Within RPBE + harmonic transition-state theory on rescaled r2SCAN geometries and vibrations, interstitial He (He_i) diffusion in palladium (Pd) (Fm-3m) (remark: not checked against measurements; run without spin, though r2SCAN would give the crystal moments; rough, as the barrier is comparable to kT; most of the impurity would be trapped at vacancies, so a measured diffusivity would be lower) is found to have a log10 of the diffusivity in m²/s (100 °C) of -8.2, a log10 of the diffusivity in m²/s (400 °C) of -8.0, a log10 of the diffusivity in m²/s (800 °C) of -8.0, an activation energy of diffusion (Arrhenius slope at 400 °C) of 0.01 eV and a log10 of the diffusion prefactor D0 in m²/s (400 °C) of -8.0.
Within r2SCAN+rVV10, hydroxylated MgO(111), with 13.1 bridging OH per nm², after replacing 1.1 OH per nm² by F (0.92 nm² cell) (remark: from a provisional projection) is found to have a mean F-Mg ICOHP (added F bonded to 3 Mg) of -1.26 eV and a mean F-Mg bond order ICOBI (added F bonded to 3 Mg) of 0.10.
Within LAK on r2SCAN geometries, an In atom (bonded to 5 O at 2.08 to 2.46 Å) in In-Ga-O in the amorphous phase (In:Ga at. ratio 2:1) (defect-free, melt-quenched sample 4) (remark: such values missed their lab check, which had only other elements; a learned potential made the glass) is found to have a quadrupole coupling C_Q of ¹¹⁵In of -186 MHz.
Within LAK on r2SCAN geometries, an O atom (bonded to 2 In and 1 Zn at 2.00 to 2.08 Å) in amorphous In-Ga-Zn oxide (In:Ga:Zn = 5:1:3) (defect-free, quenched sample 5) (remark: such values missed their lab check; a learned potential made the glass) is found to have a quadrupole coupling C_Q of ¹⁷O of 5.15 MHz.
cyclo-C(O)CCHCH2CHCCH2CH2 adsorbed on Pt(111) was studied in RPBE//rev-vdW-DF2 (remark: the same calculation in rev-vdW-DF2 missed its lab check), where its formation energy (against H2O(g), CH4(g) and H2(g)) equals 11.06 eV.
Within rev-vdW-DF2 + harmonic transition-state theory, inward diffusion of N at the Al-terminated γ-TiAl(110) surface (indices of the four-atom cell, 1.5 N atoms/nm², from its most stable site on the surface to that up to 2.15 Å deep) (remark: not checked against measurements) is found to have a log10 of the rate constant in s⁻¹ (200 °C) of -3.8, a log10 of the rate constant in s⁻¹ (300 °C) of -0.9 and a log10 of the rate constant in s⁻¹ (400 °C) of 1.2.
Cl at a substitutional site in carbon (C) (Fd-3m) (net magnetization 2 μB (q = -1), 1 μB (q = -2)) was studied in HSE06 (remark: such energies were too low in their lab check), where its vertical photoionization energy (electron release from charge -2) equals 0.24 eV and its vertical emission energy if radiative (hole capture at charge -2) equals 5.05 eV.
Within LAK ΔSCF on r2SCAN geometries, a Ga atom (neighbours O at 1.79, 1.85, 1.86 and 1.94 Å; nearest metal Zn at 3.01 Å) in Ga-Zn-O in the amorphous phase (Ga:Zn at. ratio 1:1) (defect-free, melt-quenched sample 6) (remark: not checked against measurements; a learned potential made the glass) is found to have a core-level Ga 2p binding-energy shift (relative to its element's mean in the defect-free film) of -0.05 eV.
Within TASK on r2SCAN geometries, crystalline BAs (F-43m) containing 3.12 Mg_B impurities per hundred B sites (1.1×10²¹ cm⁻³) (without spin-orbit coupling, periodic arrangement of neutral dopant atoms, undoped bulk r2SCAN cell dimensions) (remark: not checked against measurements) is found to have a number of free holes per dopant of 1.
Within r²SCAN, an In atom (with a share of the trapped electrons; neighbours O at 2.10, 2.10 and 2.19 Å; nearest metal In at 3.02 Å; 1.81 Å from the defect) at an O vacancy (charge 0; the missing O was bonded to 2 In and 2 Zn; nearest metals In at 1.8 Å, In at 1.9 Å, Zn at 2.0 Å, Zn at 2.6 Å and Ga at 3.7 Å) in amorphous 5:1:6 indium-gallium-zinc oxide (remark: a learned potential made the glass) is found to have a gain of s electrons in the atom's sphere (relative to the same atom without the defect) of 0.14.
Within harmonic transition-state theory on rev-vdW-DF2, the dissociation of adsorbed IrO3 into adsorbed IrO2 and O on Ir(100) (remark: this method missed its lab check on barriers; no saddle, as the path falls straight to the products) is found to have a log10 of the forward rate constant in s⁻¹ (200 °C) of 11.9, a log10 of the forward rate constant in s⁻¹ (300 °C) of 12.1, a log10 of the forward rate constant in s⁻¹ (400 °C) of 12.1 and a log10 of the backward rate constant in s⁻¹ (300 °C, per site at unit coverages) of 2.7.
Within HSE06, substitutional Gd on the As site in monoclinic arsenic triselenide (occupying 4e with 3 Se neighbours at an average 2.42 Å) (remark: this charge state isn't settled) is found to have a distance from the Gd atom to its nearest neighbour, Se (charge +2) of 2.82 Å, a displacement of the Gd atom from the lattice site (charge +2) of 1.23 Å, a distance from the Gd atom to its nearest neighbour, Se (charge 0) of 2.78 Å, a displacement of the Gd atom from the lattice site (charge 0) of 0.77 Å, a distance from the Gd atom to its nearest neighbour, Se (charge -2) of 2.83 Å and a displacement of the Gd atom from the lattice site (charge -2) of 0.76 Å.
A (111) slab of ZnCu (Pm-3m) (relaxed 1×1 slab with Zn and Cu terminations, thickness 16.9 Å, interlayer spacing at the cut 0.84 Å, outermost Zn of the Zn-terminated surface) was studied in r²SCAN (remark: may depend on the slab's thickness), where its outward displacement from the bulk site equals -0.20 Å, its lateral displacement from the bulk site equals 0.00 Å, its Bader charge equals 0.19 e and its shortest Zn-Cu distance equals 2.433 Å.
An N atom (bonded to 2 C and Hf) of intact adsorbed Hf(NMe2)4 on distorted cubic TaN(100) without adsorbates (adsorbed at an areal density of 0.65/nm²) was studied in RPBE ΔSCF on r2SCAN+rVV10 geometries (remark: not checked against measurements; the thin slab distorts; the surface is metastable, as it has a lower form; the slab is probably too thin, so it may be 0.4 eV off; the hole is probably overscreened in this small cell; a charge-transfer final state, so the main line may lie higher), where its core-level N 1s binding-energy shift (relative to N bonded to 2 C and Hf in gaseous Hf(NMe2)4, after adding the adsorbate-free surface's work function) equals -0.58 eV.
The band of the wag of NH2 bonded to Si (mixed with the bend of NH bonded to two Si; one mode per cell) at the reacting site after the step Ru(chd)(CO)3 → Ru(chd)(CO)2* + CO (chd = 1,3-cyclohexadiene) on β-Si3N4(0001) with 6.0 NH2 and 6.0 NH per nm² (1.5 nm² cell) was studied in r2SCAN+rVV10 (remark: not checked against measurements; the product may have lower forms; less sure, as it couples to atoms that were held), where its infrared intensity (per cell, field normal to the surface) equals 4.3 km/mol.
a wurtzite-type Ga0.67Sc0.33N(0001) capacitor with Ti-terminated TiC(111) electrodes at zero bias (thickness 8 cation planes, zigzag-ordered alloy, rock-salt TiC electrode strained to the film, single domain, plane 1 adjacent to the interface the polarization points away from) was studied in r2SCAN+rVV10 (remark: not checked against measurements; the electrode is strained by up to 6.3%; an interface reacted), where its mean cation Bader charge in cation plane 7 equals 1.25 e and its mean cation Bader charge in cation plane 8 equals 0.67 e.